[rev-vdW-DF2] tetragonal La₄SnPb₃O₄ (I4mm, tetragonal) (remark: doubtful: it includes the strain energy of another functional's geometry): energy of mixing from LaSnO and LaPbO in the P4/nmm structure = 1.908 meV/atom